DFT results

When Cd3ZnSe4 (P-43m) is calculated with DD-r²SCANH with spin-orbit coupling, the calculated band gap is 1.91 eV.
We ran the study of a defect (r²SCAN+rVV10, against HSE06's band edges) on Co_i in ZnHg2Se3 (No. 9) and found that its defect formation energy for a midgap Fermi level, minimized over the allowed atomic chemical potentials is 0.61 eV and its interstitial E_f at EF = Eg/2 (elemental chemical potential) is 0.48 eV.
When the (211) facet of Ta2B (No. 87) is calculated with r2SCAN meta-GGA, the surface energy σ is 3.19 J m⁻².
When PrNaSe2 (No. 166) is calculated with r2SCAN meta-GGA, the E_f is -1.96 eV per atom.